Simulation summary

rev-vdW-DF2 gives H2O adsorbed on Mo(110) precovered with 2.3 acac per nm² (1.75 nm² cell, acac: acetylacetonate) (remark: the layer has a lower arrangement that the search missed) a shortest interfacial O–Mo bond, adsorbate O to surface Mo of 2.32 Å and a largest O-H bond length inside the adsorbate of 1.01 Å.